Simulation summary

Calculations on Si(CH3)3–OH + H3PO4 (aqueous Si–O cleavage, low-k organosilicate cluster model) (3 additional explicit water molecules, 1 M etchant, direct pathway without adduct formation) with ωB97M-V/SMD//B3LYP-D4 (remark: this method missed its lab check; a structure keeps a stray imaginary mode) yield a ΔG‡(25 °C, largest rise from reactants or any earlier minimum) of 86.1 kJ/mol, a lg(k/s⁻¹) per bond from Eyring theory at 25 °C and c(etchant) = 1 mol/L of -2.3 and a log10 of the dilute-limit bimolecular TST rate constant per bond in M⁻¹ s⁻¹ at 25 °C of -2.3.

With r2SCAN-D4/SMD//B3LYP-D4, we obtain for H3PO4-induced splitting of Si(OH)3-OSiH3 (SiO2 model cluster) at its Si–O bond under aqueous conditions (3 extra explicit H2O, [etchant] = 1 M, associative pathway) (remark: this method missed its lab check) a ΔG‡(25 °C, largest rise from reactants or any earlier minimum) of 65.6 kJ/mol and a lg(k/s⁻¹) per bond from Eyring theory at 25 °C and c(etchant) = 1 mol/L of 1.3.

Calculations on nucleophilic cleavage of the Si–Cl bond in Si(SiH3)3–Cl (a cluster model for Si following a halogen etch) by the F⁻ anion in aqueous media (3 extra explicit H2O, [etchant] = 1 M, associative pathway) with LC-ωPBE-D3(BJ)/SMD//B3LYP-D4 (remark: this method missed its lab check; rough, as its top isn't a saddle) yield a ΔG‡(25 °C, largest rise from reactants or any earlier minimum) of 47.3 kJ/mol and a lg(k/s⁻¹) per bond from Eyring theory at 25 °C and c(etchant) = 1 mol/L of 4.5.

Calculations on the aqueous cleavage of the Zn-O bond of Zn(OH)(H2O)2-OZn(OH)(H2O)2 (a cluster model of an oxide of In, Ga, Zn or Sn, such as IGZO or ITO) by Cl⁻ (3 addl. explicit H2O, 1 M etchant, alt. path (not lowest found), ligand association at the metal first) with ωB97M-V/SMD//B3LYP-D4 (remark: this method missed its lab check; rough, as a constrained structure stands in for a saddle; the metal has fewer neighbors than in many solids, so may react far more easily than its film; the metal may hold too few waters; ωB97M-V's barriers on metals are below measured ones; forms with a further bridge, which can be much lower, were left out) yield a ΔG‡(25 °C, largest rise from reactants or any earlier minimum) of 53.7 kJ/mol.

With ωB97M-V/SMD//B3LYP-D4, we obtain for H3PO4-induced splitting of Si(OSiH3)3-OSiH3 (SiO2 model cluster) at its Si–O bond under aqueous conditions (3 extra explicit H2O, [etchant] = 1 M, associative pathway) (remark: this method missed its lab check) a ΔG‡(25 °C, largest rise from reactants or any earlier minimum) of 76.4 kJ/mol, a lg(k/s⁻¹) per bond from Eyring theory at 25 °C and c(etchant) = 1 mol/L of -0.6 and a log10 of the dilute-limit bimolecular TST rate constant per bond in M⁻¹ s⁻¹ at 25 °C of -0.6.

With ωB97M-V/C-PCM//B3LYP-D4, we obtain for Si-N bond scission by aqueous HCl in Si(NH2)2F-NHSiH3 (a model cluster for Si3N4) (reactants plus 3 explicit H2O, preformed etchant complex conc. 1 M, associative mechanism) (remark: this method missed its lab check; probably overstates the barrier, as another protonated group would leave first; ωB97M-V's Si-N barriers are far below those from measured etch rates) a maximum Gibbs energy rise from the reactants or any on- or off-path minimum to a later transition state at 25 °C of 114.6 kJ/mol and a per-bond log10 TST rate (rate in s⁻¹) for 1 M preassociated etchant at T = 25 °C of -7.3.

Calculations on hydrolytic cleavage of the silicon–oxygen bond of the SiO2 model compound Si(OSiH3)2F-OSiH3 facilitated by aqueous H2SO4 (with 3 extra waters treated explicitly, 1 mol L⁻¹ preassembled etchant, via an associative path other than the lowest path identified) with PBE0-D3(BJ)/SMD//B3LYP-D4 (remark: this method missed its lab check) yield a ΔG‡(25 °C, largest rise from reactants or any earlier minimum) of 75.8 kJ/mol.

Calculations on the wet-etch reaction in which liquid water breaks the Si-Si bond of silicon modeled as a Si(OH)3-SiH2OH cluster (competing associative path, not the lowest found, 3 extra explicit waters, pure water) with LC-ωPBE-D3(BJ)/SMD//B3LYP-D4 (remark: this method missed its lab check) yield a ΔG‡(25 °C, largest rise from reactants or any earlier minimum) of 121.0 kJ/mol.

Calculations on the aqueous cleavage of the Si-Cl bond of Si(OSiH3)3-Cl (a cluster model of SiO2 with leftover Cl) by OH⁻ (3 further explicit waters, etchant at 1 mol/L, direct path with no adduct) with ωB97M-V/SMD//B3LYP-D4 (remark: this method missed its lab check) yield a ΔG‡(25 °C, largest rise from reactants or any earlier minimum) of 44.4 kJ/mol, a lg(k/s⁻¹) per bond from Eyring theory at 25 °C and c(etchant) = 1 mol/L of 5.0 and a log10 of the dilute-limit bimolecular TST rate constant per bond in M⁻¹ s⁻¹ at 25 °C of 5.0.

With PBE0-D3(BJ)/SMD//B3LYP-D4, we obtain for the aqueous cleavage of the Si-P bond of SiH2(OH)-PH2 (a cluster model of phosphorus-doped silicon) by OH⁻ (3 extra explicit H2O, [etchant] = 1 M, associative pathway) (remark: this method missed its lab check) a ΔG‡(25 °C, largest rise from reactants or any earlier minimum) of 57.9 kJ/mol and a lg(k/s⁻¹) per bond from Eyring theory at 25 °C and c(etchant) = 1 mol/L of 2.7.

Calculations on the oxidation of the Si-Si bond in the silicon cluster model SiH2F-SiH3 by H2O2 in aqueous solution (3 extra explicit H2O, [etchant] = 1 M, multistep oxidation pathway) with LC-ωPBE-D3(BJ)/SMD//B3LYP-D4 (remark: this method missed its lab check) yield a ΔG‡(25 °C, largest rise from reactants or any earlier minimum) of 111.6 kJ/mol and a lg(k/s⁻¹) per bond from Eyring theory at 25 °C and c(etchant) = 1 mol/L of -6.8.

With ωB97M-V/SMD//B3LYP-D4, we obtain for HF2⁻-induced Si–Si cleavage of Si(SiH3)(OH)F-SiH3 in water (cluster model for Si) (3 additional explicit H₂O, etchant at 1 mol L⁻¹, alternative pathway (associative) rather than the lowest found) (remark: this method missed its lab check) a ΔG‡(25 °C, largest rise from reactants or any earlier minimum) of 53.8 kJ/mol.